{"formula": "F5NaPt", "sg": "No. 15", "xc": "DFT-r2SCAN", "m_e* [mₑ]": 1.60}
{"formula": "Ag2HgSnTeS3", "sg": "Cm", "xc": "r²SCAN+rVV10", "m_e* [mₑ]": 0.08}
{"formula": "Bi3Br2O4Tl", "sg": "No. 38", "xc": "DFT-r2SCAN", "m_e* [mₑ]": 0.37}
{"formula": "C18H10O4", "sg": "No. 2", "xc": "r²SCAN+rVV10", "m_e* [mₑ]": 1.50}